First-principles data

Ag at the Σ = 5 (310)[001] symmetric tilt grain boundary in bcc W, substituting for W, 6.3 solute atoms per nm² | r²SCAN + Landauer transport (remark: this method missed its lab check on pure metals' clean boundaries; the solute changed the boundary's structure; may not be converged) | ΔRA relative to the clean boundary: 0.92 fΩ m² | area-normalized resistance: 2.06 fΩ m² | mean reflection coefficient for electrons: 64.2 % | Landauer conductance per unit cross-sectional area: 0.3120 ×10¹⁵ S/m²
Ti_Al at the Σ3 (112)[1-10] STGB in L1₂ Al3Sc, 1.22 solute atoms per nm² | LAK + Landauer transport (remark: the same calculation in r2SCAN missed its lab check on pure metals' clean boundaries; may not be converged) | ΔRA relative to the clean boundary: -0.020 fΩ m² | area-normalized resistance: 1.75 fΩ m² | mean reflection coefficient for electrons: 49.6 % | Landauer conductance per unit cross-sectional area: 0.2829 ×10¹⁵ S/m²
Al-site P in the Σ5 (210)/[001] symmetric tilt GB of NiAl with the CsCl structure, 2.73 solute atoms per nm² | PBEsol + Landauer transport (remark: the same calculation in r2SCAN missed its lab check on pure metals' clean boundaries; may not be converged) | ΔRA relative to the clean boundary: 0.033 fΩ m² | area-normalized resistance: 0.816 fΩ m² | mean reflection coefficient for electrons: 45.5 % | Landauer conductance per unit cross-sectional area: 0.5573 ×10¹⁵ S/m²
B replacing Si at the Σ = 9 (221)[1-10] symmetrical tilt grain boundary in C1 (fluorite) CoSi2, 0.79 solute atoms per nm² | r²SCAN + Landauer transport (remark: this method missed its lab check on pure metals' clean boundaries; may not be converged) | ΔRA relative to the clean boundary: -0.030 fΩ m² | area-normalized resistance: 1.95 fΩ m² | mean reflection coefficient for electrons: 61.3 % | Landauer conductance per unit cross-sectional area: 0.3140 ×10¹⁵ S/m²
substitutional Ni on the Cu sublattice at the (211) twin boundary of θ-CuAl2, 2.71 solute atoms per nm² | LAK + Landauer transport (remark: the same calculation in r2SCAN missed its lab check on pure metals' clean boundaries; may include another fault beside the boundary; may not be converged) | ΔRA relative to the clean boundary: 0.027 fΩ m² | area-normalized resistance: 0.975 fΩ m² | mean reflection coefficient for electrons: 47.6 % | Landauer conductance per unit cross-sectional area: 0.4884 ×10¹⁵ S/m²
grain-boundary Ta in fcc Cu (Σ13 symmetric tilt, plane (320), axis [001]), substituting for Cu, 4.34 solute atoms per nm² | PBEsol + Landauer transport (remark: the same calculation in r2SCAN missed its lab check on pure metals' clean boundaries; may not be converged) | ΔRA relative to the clean boundary: 0.755 fΩ m² | area-normalized resistance: 0.871 fΩ m² | mean reflection coefficient for electrons: 50.4 % | Landauer conductance per unit cross-sectional area: 0.5790 ×10¹⁵ S/m²
molybdenum on the Al sublattice at the Σ3 (111)[1-10] symmetric tilt grain boundary in RuAl with the CsCl structure, 3.24 solute atoms per nm² | r²SCAN + Landauer transport (remark: this method missed its lab check on pure metals' clean boundaries; the solute hardly binds there; the solute's site lies off the boundary plane; the functionals differ widely on the added resistance; may not be converged) | ΔRA relative to the clean boundary: 0.040 fΩ m² | area-normalized resistance: 1.55 fΩ m² | mean reflection coefficient for electrons: 68.2 % | Landauer conductance per unit cross-sectional area: 0.4406 ×10¹⁵ S/m²
MnP-type NiSi (101) twin boundary with Mn in place of Ni, 1.98 solute atoms per nm² | PBEsol + Landauer transport (remark: the same calculation in r2SCAN missed its lab check on pure metals' clean boundaries; a lower structure may exist; the solute hardly binds there; the solute's site lies off the boundary plane; the functionals differ widely on the added resistance; what a magnetic solute adds depends strongly on the functional; may not be converged) | ΔRA relative to the clean boundary: 0.23 fΩ m² | area-normalized resistance: 1.83 fΩ m² | mean reflection coefficient for electrons: 53.7 % | Landauer conductance per unit cross-sectional area: 0.2929 ×10¹⁵ S/m²
Ti solute at the Σ9 (221)[1-10] STGB in fcc Ir, substituting for Ir, 2.25 solute atoms per nm² | LAK + Landauer transport (remark: the same calculation in r2SCAN missed its lab check on pure metals' clean boundaries; may not be converged) | ΔRA relative to the clean boundary: 0.173 fΩ m² | area-normalized resistance: 0.847 fΩ m² | mean reflection coefficient for electrons: 62.0 % | Landauer conductance per unit cross-sectional area: 0.7317 ×10¹⁵ S/m²
Sc at the Σ13 (510)[001] symmetric tilt grain boundary in bcc Mo, substituting for Mo, 3.95 solute atoms per nm² | PBEsol + Landauer transport (remark: the same calculation in r2SCAN missed its lab check on pure metals' clean boundaries; may not be converged) | ΔRA relative to the clean boundary: 0.312 fΩ m² | area-normalized resistance: 0.872 fΩ m² | mean reflection coefficient for electrons: 52.6 % | Landauer conductance per unit cross-sectional area: 0.6032 ×10¹⁵ S/m²
W solute at the Σ9 (114)[1-10] STGB in fcc Rh, substituting for Rh, 3.26 solute atoms per nm² | r²SCAN + Landauer transport (remark: this method missed its lab check on pure metals' clean boundaries; may not be converged) | ΔRA relative to the clean boundary: 0.101 fΩ m² | area-normalized resistance: 0.510 fΩ m² | mean reflection coefficient for electrons: 54.7 % | Landauer conductance per unit cross-sectional area: 1.072 ×10¹⁵ S/m²
C54 TiSi2 (101) twin boundary with Mn substituting for Ti, 2.49 solute atoms per nm², with a the shortest axis and c the longest | r²SCAN + Landauer transport (remark: this method missed its lab check on pure metals' clean boundaries; what a magnetic solute adds depends strongly on the functional; the functionals differ on the solute's moment; may not be converged) | ΔRA relative to the clean boundary: 1.21 fΩ m² | area-normalized resistance: 2.20 fΩ m² | mean reflection coefficient for electrons: 58.6 % | Landauer conductance per unit cross-sectional area: 0.2667 ×10¹⁵ S/m²
symmetric [1-10] tilt grain boundary on the (112) plane of C11b MoSi2 containing Ru in place of Mo, 2.44 solute atoms per nm² | PBEsol + Landauer transport (remark: the same calculation in r2SCAN missed its lab check on pure metals' clean boundaries; may not be converged; sensitive to the cell, as the crystal has few channels) | ΔRA relative to the clean boundary: 15.5 fΩ m² | area-normalized resistance: 29.2 fΩ m² | mean reflection coefficient for electrons: 80.9 % | Landauer conductance per unit cross-sectional area: 0.02766 ×10¹⁵ S/m²
Mg solute at the fcc Al Σ3 (111)[1-10] STGB (coherent twin), substituting for Al, 1.21 solute atoms per nm² | PBEsol + Landauer transport (remark: the same calculation in r2SCAN missed its lab check on pure metals' clean boundaries; the solute hardly binds there; the solute's site lies off the boundary plane; may not be converged) | ΔRA relative to the clean boundary: 0.008 fΩ m² | area-normalized resistance: 0.140 fΩ m² | mean reflection coefficient for electrons: 17.1 % | Landauer conductance per unit cross-sectional area: 1.221 ×10¹⁵ S/m²